Crystal & Space group & Functional & Calculated band gap [eV] \\
\hline
tetragonal Mg2Zn2SeTe3 & P-4m2 & PBEsol0 & 3.13 \\